First-principles data

AlBe$_8$LiMg$_2$N$_8$ (C2/m) by MPB, on r2SCAN with the gap of HSE06 → min. wavelength for anomalous dispersion (negative β$_2$) in a waveguide 500 nm
LuAlO3 (Pnma), gap: G0W0 by MPB, on r2SCAN with the gap of G₀W₀@r2SCAN → min. wavelength for anomalous dispersion (negative β$_2$) in a waveguide 460 nm
B$_6$NaSi (Cmce), gap: G0W0 by MPB, on r2SCAN+rVV10 with the gap of G₀W₀@r2SCAN → min. wavelength for anomalous dispersion (negative β$_2$) in a waveguide 545 nm
HfS2 (P63/mmc) by r2SCAN+D4 with the gap of HSE06 (remark: the shortest wavelength that was tried) → min. wavelength for anomalous dispersion (negative β$_2$) in a waveguide 1339 nm